Formula & Space group & System & Method & Result & experiment \\
\hline
SrCuH$_{3}$ & No. 221 & - & PET-OMat-S (machine-learned potential) & minimum optical phonon frequency ω$_{min}$ at the Γ point (imaginary modes negative) 101.4 cm⁻¹ & - \\
beta-cobalt aluminide & - & on the lattice of CoFe & WC & theoretical VBM–CBM gap 0.00 eV & unstrained CoAl (Pm-3m): band gap = 0 eV (metallic, no gap) \\